In the lab, MgS (niningerite, Fm-3m) shows a formation enthalpy of -348 kJ/mol (298.15 K).
Task: estimate the r²SCAN result for MgS [P3m1, No. 156].
Answer: formation enthalpy -1.66 eV per atom

Q: What does N12 give for Nb6GaBi [Pm-3, No. 200]?
A: The calculated VBM–CBM gap is 0.00 eV.

Q: What does PET-MAD-S 1.6 (machine-learned potential) give for Ba2CdF6 [I4/mmm, No. 139]?
A: The C11 is 128.9 GPa, the C12 is 14.10 GPa, the C13 is 48.22 GPa, the C33 is 51.05 GPa and the C44 is -30.66 GPa.

Q: What does rVV10 give for C6H8Al2O4 [P-1, No. 2]?
A: The calculated VBM–CBM gap is 2.80 eV.